{"formula": "tetragonal Ru3PtCu2Al6", "sg": "I4mm, #107", "xc": "LAK", "remark": "doubtful: it includes the strain energy of another functional's geometry", "energy of mixing from Ru2CuAl3 and Pt2CuAl3 in the P4/mmm structure [meV/atom]": -30.25}